DFT results

HSE06 hybrid DFT run on Pt2Sn3 in R-3c, Bi substituting for Sn, 1 in 18 finished: substitution energy = 0.39 eV
SOGGA run on MoPt2Cu in P4/mmm, (110) surface, 5.8 Å film finished: density of states within about 0.2 eV of the Fermi level = 0.699 states/eV per atom